{"compound": "(110)-oriented Ca₄FeO₅ surface", "space_group": "I4/m", "system": "film thickness 10.4 Å", "method": "r2SCAN", "mean nearest-neighbour distance [Å]": 2.182, "extent of the slab's atomic coordinates along the surface normal [Å]": 9.178, "smallest interatomic separation [Å]": 1.977}
{"compound": "RbLiCdS₂", "space_group": "I-4m2", "system": "substitutional palladium on the lithium site (PdLi), on 1 of 5 sublattice sites", "method": "r2SCAN", "unit cell dimension a [Å]": 4.181, "lattice parameter c [Å]": 14.03, "average bond length at the dopant site (4 nearest neighbors) [Å]": 2.643, "relative variation of the volume per atom [%]": 0.543}
{"compound": "Ru3Pt2Ni", "space_group": "Cm", "system": "(010) surface, 4.1 Å film", "method": "PBEsol", "calculated band gap [eV]": 0.00}
{"compound": "Rh₈In", "space_group": "I4/mmm", "method": "r2SCAN", "volume [Å³/atom]": 14.4}
{"compound": "Y₂Co₃Rh", "space_group": "R-3m", "method": "r2SCAN", "remark": "not the ground state", "net magnetization [μ_B/atom]": 0.63}
{"compound": "Ti₄BiSb₃", "space_group": "R3", "method": "r2SCAN", "theoretical density [g cm⁻³]": 7.908, "mean nearest-neighbour distance [Å]": 2.809, "unit cell dimension a [Å]": 7.646, "lattice parameter c [Å]": 9.527, "mean bond length at the Bi site for 13-fold coordination [Å]": 3.133, "mean bond length at the Sb site for 13-fold coordination [Å]": 3.122}
{"compound": "L12 TiPt₃", "method": "LDA", "average DOS within approximately ±0.4 eV of the Fermi level [states/eV per atom]": 0.779}
{"compound": "BaHfP₂", "space_group": "C2/m", "method": "PET-OMat-S (machine-learned potential)", "volume [Å³/atom]": 24.7}
{"compound": "(10-10)-oriented Rh₃Sn surface", "space_group": "P6₃/mmc", "system": "film thickness 9.6 Å", "method": "OFR2", "work function φ [eV]": 4.60}
{"compound": "(010)-oriented Lu₂S₂Te surface", "space_group": "Immm", "system": "film thickness 10.4 Å", "method": "LDA", "VBM depth below vacuum [eV]": 5.79}
{"compound": "Ga2BiSbO8", "space_group": "Cmmm", "method": "HSE06", "effective mass of electrons [mₑ]": 0.20}
{"compound": "Sr2PtIn6", "space_group": "P-3m1", "system": "(10-10) surface, 17.1 Å film", "method": "HSEsol", "calculated band gap [eV]": 0.00}
{"compound": "MgHgI2", "system": "(11-20) film, about 8 Å thick (on the ordered crystal's own axes), with Br for the outermost I", "method": "rVV10", "VBM depth below vacuum [eV]": 5.36}
{"compound": "Sr2MgAu3Al4", "space_group": "P-4m2", "system": "neutral Au-on-Al antisite (site 2 of 3), 30-atom cell, from the pure elements", "method": "PBEsol", "defect formation enthalpy ΔHf [eV]": 0.58}
{"compound": "Mo2C", "space_group": "R-3m", "system": "(11-20) surface, 10.4 Å film", "method": "PET-OMat-S (machine-learned potential)", "surface energy σ [J m-2]": 2.88}
{"compound": "In₃Ga₂Al₃As₈", "space_group": "Cm", "method": "LDA", "calculated widest band gap in the vicinity of the Fermi level [eV]": 0.283, "calculated energy separation between the highest filled and lowest empty states [eV]": 0.283}
{"compound": "Ba₂IrAuGe", "space_group": "P4/nmm", "method": "PET-MAD-S 1.6 (machine-learned potential)", "E_form [eV/atom]": -0.66}
{"compound": "Pb₄CdSTe₄", "space_group": "P-1", "system": "neutral vacancy on the lead sublattice (VPb) (next to 3 S and 3 Te), 30-atom simulation cell, with respect to the elemental phases", "method": "PBEsol", "remark": "doubtful: it relaxed to a cell whose proportions differ from the given one's by over 8%", "defect formation enthalpy ΔHf [eV]": 1.69}
{"compound": "Cd2Zn3S5", "space_group": "Cm", "system": "(010) surface, 7.8 Å film", "method": "PBEsol", "surface energy σ [J m-2]": 0.45}
{"compound": "LaRhGa₅", "space_group": "P4/mmm", "method": "r2SCAN", "average DOS within approximately ±0.4 eV of the Fermi level [states/eV per atom]": 0.322}
{"compound": "(110)-oriented orthorhombic palladium monogermanide surface", "system": "film thickness 9.1 Å", "method": "PBEsol", "work function φ [eV]": 4.50}
{"compound": "CoMg₃In", "space_group": "P4/mmm", "method": "mBEEF", "average DOS within approximately ±0.4 eV of the Fermi level [states/eV per atom]": 0.506}
{"compound": "(010)-oriented KCNSe surface", "space_group": "P2₁/c", "system": "film thickness 11.2 Å", "method": "r²SCAN+D3(BJ)-ATM", "electron affinity [eV]": 1.35}
{"compound": "MoCo₂Pt", "system": "(100)-oriented film, thickness of about 7 Å, with substitution of the outermost Co by Ir", "method": "PBEsol+DMFT", "maximum PM-phase persistent d-shell moment [μB]": 0.593, "largest equal-time local magnetic moment of any d shell [μB]": 1.807, "quasiparticle mass renormalization": 1.433}